Calculated properties

formula, symmetry, case, functional, result
TlCuPdZr, F-43m, -, OFR2, density of states within about 0.2 eV of the Fermi level 0.380 states/eV per atom; mean Fermi velocity 5.032 10⁵ m/s
MnFe2Pt2Pd5, P4mm, -0.8% biaxial strain in the (001) plane, GGA-PBEsol, "density of states within about 0.2 eV of the Fermi level 1.021 states/eV per atom; spin polarisation near the Fermi level -25.82 %; largest spin moment on one atom 3.683 μB; mean in-plane stress, positive in tension -1.980 GPa"
A15 IrTi3, Pm-3n, -, r²SCAN+SOC, density of states within about 0.2 eV of the Fermi level 1.250 states/eV per atom
NiPd2PtGe4, Pm, -, SOGGA, density of states within about 0.2 eV of the Fermi level 0.281 states/eV per atom
LaRhGa4Si2, P4/mmm, on the lattice of LaRhAl4Si2, r²SCAN+SOC, density of states within about 0.2 eV of the Fermi level 0.285 states/eV per atom
ordered Zr0.5Ti0.5FeIrGa, P-4m2, -, HLE17, density of states within about 0.2 eV of the Fermi level 0.154 states/eV per atom
L10 RhV, -, -, HSE06, density of states within about 0.2 eV of the Fermi level 0.774 states/eV per atom; mean Fermi velocity 5.996 10⁵ m/s
TiAl2, Cmmm, +4.5% shear strain between [001] and [010], HSE06, density of states within about 0.2 eV of the Fermi level 0.304 states/eV per atom
TaCoNiGa, F-43m, on the lattice of TaCoNiAl, HSE06, density of states within about 0.2 eV of the Fermi level 0.353 states/eV per atom; spin polarisation near the Fermi level -22.84 %; shear modulus (Hill average) 54.95 GPa; Young's modulus (Hill average) 152.4 GPa; elastic constant C11 238.2 GPa; elastic constant C12 218.5 GPa
Li2BaCd2Ge2, R-3m, +1% uniaxial strain along [1-100], AM05, density of states within about 0.2 eV of the Fermi level 0.253 states/eV per atom
TaZr2C, Cmmm, -, LDA, density of states within about 0.2 eV of the Fermi level 0.579 states/eV per atom; mean Fermi velocity 3.646 10⁵ m/s
PbCu7, Fm-3m, -, GGA-PBEsol, density of states within about 0.2 eV of the Fermi level 0.295 states/eV per atom
SnBiPd, R3m, -, MS-PBEl, density of states within about 0.2 eV of the Fermi level 0.470 states/eV per atom
Ni2PdPt2Fe3, Pmmm, -, r²SCAN, density of states within about 0.2 eV of the Fermi level 0.519 states/eV per atom; spin polarisation near the Fermi level -46.54 %; largest spin moment on one atom 3.222 μB
KRuBi2O6, R3, -, AM05, density of states within about 0.2 eV of the Fermi level 0.516 states/eV per atom; spin polarisation near the Fermi level -32.12 %; largest spin moment on one atom 0.645 μB
SnTiS2Se2, C2/m, ε_biax = +1.6% in the (100) plane, HSE06, density of states within about 0.2 eV of the Fermi level 0.111 states/eV per atom